Calculated properties

- aqueous conversion of [Cr(C6H5O2)(H2O)4]²⁺ (octahedral, quartet, ligand bound by 1 phenolic O and 1 phenolic OH, protonated at coordinated phenolic O) to [Cr(C6H5O2)(H2O)5]²⁺ (octahedral, quartet, ligand bound by 1 phenolic O, protonated at phenolic O), balanced by liquid water; ligand, in any protonation state: catecholate: PBE0-D3(BJ)/SMD//B3LYP-D4 with no outer waters (remark: not checked against measurements) standard Gibbs energy change (ΔG°, 25 °C) -3.6 kJ mol⁻¹
- Al2O3 on gallium-terminated (001) GaAs, O atom (bonded to 2 Al at 1.82 to 1.91 Å and 1 Ga at 1.95 Å; 3.6 Å from the defect's centre; 1.2 Å into the amorphous Al2O3 from the interface) at a Ga dangling bond (backed by two As and one O) with added Cl (charge 0; 0.2 Å into the GaAs from the interface) in a stack: PBEsol ΔSCF on HSE06 geometries (remark: atoms' shifts narrowly missed their lab check; one small model of the interface) core-level shift (CLS) of O 1s from its mean binding energy inside the pristine (defect-free) amorphous Al2O3 -0.70 eV, initial-state part of ΔEB(O 1s) w.r.t. the mean EB of interior sites in amorphous Al2O3 with the defect absent 0.20 eV, screening contribution to the O 1s binding-energy shift with respect to the average inside the a-Al2O3 without the defect -0.90 eV
- amorphous InGaO_x (In/Ga = 3/1), In atom (bonded to 6 O at 2.11 to 2.29 Å) (the lower in coupling of 2 such), defect-free quenched configuration #5: r²SCAN with semicore states (remark: such values missed their lab check, which had only other elements; a learned potential made the glass) ¹¹⁵In NQCC (C_Q) 119 MHz
- cubic SrTiO3 (Pm-3m) with Nb on 6.25% of the Ti sites (1.0×10²¹ cm⁻³), periodic array of neutral dopants, at the undoped r2SCAN lattice, no spin-orbit coupling: LAK on r²SCAN geometries (remark: the same calculation in HSE06 missed its lab check; forms that distort the whole host were lower) calculated doping-induced band gap change between the host-like band edges 0.091 eV
- C in Fd-3m, Ge on C's site next to O on C's site, charge -1, spin 1/2, about C1 symmetry, nucleus: O with 1 C at 1.31 Å and 1 Ge at 1.71 Å, part of the defect, 1.88 Å from the atom with the most spin: r²SCAN on HSE06 geometries local spin population from Voronoi analysis 0.091 electrons
- hydroxylated α-cristobalite SiO2(101) with 4.9 single silanols per nm², reaction O-Hf(C5H5)(NMe2)2* + MeOH → O-Hf(C5H5)(NMe2)(OMe)* + HNMe2 (co-reactant's ligand exchange; following O-H* + HfCp(NMe2)3 → O-Hf(C5H5)(NMe2)2* + HNMe2; the grafted Hf is bonded to one O of the surface), 1.63 nm² surface cell: transition-state theory on HSE06-D3(BJ)//r²SCAN+rVV10 (remark: r2SCAN+rVV10 missed its lab check on barriers; a higher saddle may lie on the way; a lower path may exist) log10 of the rate in s⁻¹ per unoccupied site for gas-phase reactant at 1 Torr crossing the barrier at 100 °C 4.3, log10 of the rate in s⁻¹ per unoccupied site for gas-phase reactant at 1 Torr crossing the barrier at 200 °C 3.6, log10 of the rate in s⁻¹ per unoccupied site for gas-phase reactant at 1 Torr crossing the barrier at 300 °C 3.2, log10 of the rate in s⁻¹ per unoccupied site for gas-phase reactant at 1 Torr crossing the barrier at 400 °C 2.9, log10(k/s⁻¹) from the adsorbed state at 100 °C 6.0, log10(k/s⁻¹) from the adsorbed state at 200 °C 7.5
- a single Zn adatom at an A step (with a square microfacet) of Pd(111): r²SCAN+rVV10 (remark: this method missed its lab check on metal adatoms; the slab's magnetism may be an artefact) energy change on adsorbing a free atom at the step's foot (negative if bound) -3.053 eV
- Mo(211) + 8.3 Br/nm² (adsorbed on the bare surface), 0.97 nm² surface cell: r²SCAN+rVV10 (remark: r2SCAN+rVV10's magnetism here may be an artefact) mean QTAIM (Bader) atomic charge of added Br bonded to 3 Mo -0.51 e, mean bonded Br-Mo interatomic distance, added Br attached to 3 Mo 2.686 Å
- reaction of H3O⁺(aq) with the Ga2O3 model cluster GaF2(H2O)-OGa(OH)2(H2O) that hydrolyzes the Ga–O bond, hydrolysis reaction, 3 additional explicit waters, etchant concentration 1 mol/L: r²SCAN-D4/SMD//B3LYP-D4 (remark: this method missed its lab check; the change with temperature is unreliable; the metal has fewer neighbors than in many solids, so may react far more easily than its film; the metal may hold too few waters; ωB97M-V's barriers on metals are below measured ones; forms with a further bridge, which can be much lower, were left out) log10 of the reaction rate per bond in 1/s from the Eyring equation at 80 °C with 1 M etchant 6.0, log10 of the reaction rate per bond in 1/s from the Eyring equation at 160 °C with 1 M etchant 7.1
- Ni(dmap)2 adsorbed on Al-terminated NiAl(100), dmap: 1-dimethylamino-2-propoxide: RPBE//rev-vdW-DF2 (remark: the same calculation in rev-vdW-DF2 missed its lab check on binding energies; a bond is so stretched that an adsorbate may be little more than its pieces) ΔG of adsorption at 200 °C and a pressure of 10 Pa, harmonic adsorbate model -2.10 eV, ΔG of adsorption at 300 °C and a pressure of 10 Pa, harmonic adsorbate model -1.80 eV, ΔG of adsorption at 400 °C and a pressure of 10 Pa, harmonic adsorbate model -1.51 eV
- In-Ga-Zn oxide (amorphous, 5:1:3 metal atomic ratio), In atom (bonded to 5 O; 3.75 Å from the defect) at an O vacancy (charge +2; the missing O was bonded to 1 In and 3 Zn; nearest metals Zn at 2.2 Å, In at 2.2 Å, Zn at 2.3 Å, Zn at 2.3 Å and In at 2.8 Å): HSE06 on r²SCAN geometries (remark: such values missed their lab check, which had only other elements; a learned potential made the glass) ¹¹⁵In NQCC (C_Q) -143 MHz
- a-Ga2O3, reaction Ga-O + H2S → Ga-SH + H-O of one molecule with one Ga-O bond, post-reaction structure, one 1.91 Å bond selected for a low transition state, 5 O on the attacked Ga, 3 Ga on the leaving O, angles to that bond at O of 120° and 121°: r²SCAN+rVV10 (remark: a learned potential made the glass; other bonds change too; the attacked bond doesn't fully break) Bader charge on the attacked Ga atom 1.86 e, QTAIM charge of the leaving O atom -1.29 e, AIM charge on the sulfur atom from the reactant molecule -0.45 e, QTAIM charge of the transferred H atom 0.62 e
- TaAs in I41md, isolated 1.17 nm thick (001) slab, asymmetric slab of 8 atomic layers, ordered O adlayer (8.4 atoms/nm²) on the Ta-terminated top surface: RPBE on rescaled r²SCAN geometries N(EF) per atom of the conductor 0.267 states/(eV atom)
- Sb interstitial in a-AlN, EF = E_CBM − Eg/2: PBEsol on r²SCAN geometries (remark: not checked against measurements; a learned potential made the glass) charge state with the lowest formation energy 1 e
- NiSi2 in Fm-3m, He hopping between interstitial positions, via He–Si kick-out, He partial pressure 1 bar, dilute limit with compound formation ignored: r²SCAN + harmonic transition-state theory (remark: not checked against measurements; a lower path may have been missed) log10 permeability in atoms/(m·s) at 100 °C -53.6, log10 permeability in atoms/(m·s) at 400 °C -22.3, log10 permeability in atoms/(m·s) at 800 °C -7.7
- In-Ga-Zn oxide (amorphous, 1:1:2 metal atomic ratio), In atom (bonded to 4 O; 3.97 Å from the defect) at an O vacancy (charge 0; the missing O was bonded to 2 In and 1 Ga; nearest metals Ga at 1.5 Å, In at 1.7 Å, In at 2.2 Å, Ga at 3.3 Å and Ga at 3.5 Å): r2SCAN (remark: not checked against measurements; a learned potential made the glass; with the core hole its sign may differ) initial-state In 1s core-level shift (CLS) from the mean In binding energy in the defect-free film 0.43 eV, initial-state In 1s core-level binding energy shift relative to the same atom in the defect-free structure 0.09 eV
- gaseous S(NMe2)2, name: bis(dimethylamido)sulfur: binary-encounter-Bethe (BEB) theory on Hartree-Fock orbitals with an ωB97M-V threshold (remark: this method missed its lab check) peak electron-impact total ionization cross section (TICS) 18.8 Å²
- In on the As site near the interface of HfO2 on In-terminated InAs(001), 5.0 Å into the InAs from interface 2, the lower cation-terminated (001) face of InAs against HfO2, at a site bonded to 4 In: HSE06 (remark: one site in one model; this method missed its lab check) effective electron correlation energy, U_eff, of the defect in charge state +1 0.24 eV, effective electron correlation energy, U_eff, of the defect in charge state 0 0.30 eV, effective electron correlation energy, U_eff, of the defect in charge state -1 0.32 eV
- In-Ga-Zn oxide (amorphous, 3:1:1 metal atomic ratio), O atom (bonded to 2 In, 1 Ga and 1 Zn; 2.64 Å from the defect) at an O vacancy with one H 2.9 Å away (charge -1; as H on metal; the missing O was bonded to 2 In, 1 Ga and 1 Zn; the metals nearest to the vacant site are In at 1.4 Å, Ga at 1.7 Å, In at 2.5 Å, Zn at 2.5 Å and In at 3.6 Å): HSE06 on r²SCAN geometries (remark: such values missed their lab check; a learned potential made the glass; metals trap two of the electrons, and in HSE06 such forms are almost never as stable as charge +1) C_Q(¹⁷O) -3.12 MHz
- oxygen vacancy in amorphous mixed In–Si oxide, metal ratio In:Si = 14:1, site-averaged, EF at the CBM, relative to ½O2: DD-PBE0 (remark: a learned potential made the glass; not checked against measurements) defect formation energy E^f[X^q] for q = +2 2.57 eV
- Pd2Al3 in P-3m1, isolated 3 nm thick (10-10) slab, conduction along [0001] at 300 K, 25 layers of atoms, each face ending in aluminum: PBEsol on rescaled r²SCAN geometries (remark: not checked against measurements) ballistic conductance per width G/W at -0.2 eV relative to the Fermi level 14.5 G₀/nm, ballistic conductance per width G/W at -0.1 eV relative to the Fermi level 13.4 G₀/nm, ballistic conductance per width G/W at +0.1 eV relative to the Fermi level 13.4 G₀/nm, ballistic conductance per width G/W at +0.2 eV relative to the Fermi level 13.6 G₀/nm
- a shorted capacitor of wurtzite Al0.67Sc0.33N (0001) between Mo(110) electrodes, 8 cation planes thick, ordered alloy with zigzag chains of the rarer cation, bcc Mo strained to fit the film, single domain, with Mg in place of all the outermost cations at its top interface, polarized away from the top interface: r²SCAN+rVV10 (remark: not checked against measurements) polarisation along the film normal at mid-thickness as a proportion of its bulk value 98 %
- SiMe3(NHSiMe3) adsorbed on fluorinated anatase TiO2(101), with 5.2 terminal F and 5.2 bridging F per nm², not dissociated, surface concentration 0.86E14 cm-2: rev-vdW-DF2//r²SCAN+rVV10 (remark: not checked against measurements; the gap nearly closes, so it's sensitive to the cell and method) energy of adsorption, negative when adsorption is favorable -0.68 eV
- one W adatom at the triangular-microfaceted B step of the Re(0001) surface: transition-state theory on r²SCAN+rVV10 (remark: this method missed its lab check on barriers) adatom jump rate per path on the terrace at 25 °C 950000 s⁻¹, adatom jump rate per path on the terrace at 100 °C 1.8e+07 s⁻¹, adatom jump rate per path on the terrace at 250 °C 5.1e+08 s⁻¹, adatom jump rate per path on the terrace at 400 °C 3.3e+09 s⁻¹